crystal, symmetry, case, functional, result
Cr2FeRuN, P4/mmm, -, PBE, lowest optical phonon at the zone centre (negative if imaginary) -178.3 cm⁻¹
stannite Cu2HgSiTe4, I-42m, ε_biax = -2.4% in the (001) plane, MACE-MPA-0 (machine-learned potential), lowest optical phonon at the zone centre (negative if imaginary) 38.86 cm⁻¹
BaB6, Pm-3m, -, r2SCAN, lowest optical phonon at the zone centre (negative if imaginary) 195.6 cm⁻¹
B4Al2P5As, Pmm2, -, PBEsol, lowest optical phonon at the zone centre (negative if imaginary) 82.56 cm⁻¹
α-MgCl2, R-3m, "under biaxial strain of +3% in the (0001) plane, other dimensions fixed", PBE+D3(BJ), lowest optical phonon at the zone centre (negative if imaginary) 150.3 cm⁻¹; mean electronic relative permittivity 2.788
C5Si9, R3m, -, MACE-MPA-0 (machine-learned potential), lowest optical phonon at the zone centre (negative if imaginary) 63.49 cm⁻¹
Zr3Ge3N8, Imm2, -, MACE-MPA-0+D3(BJ) (machine-learned potential), lowest optical phonon at the zone centre (negative if imaginary) 73.99 cm⁻¹
alpha-NiS, -, "under biaxial strain of +2.4% in the (0001) plane, other dimensions fixed", r2SCAN, lowest optical phonon at the zone centre (negative if imaginary) 81.20 cm⁻¹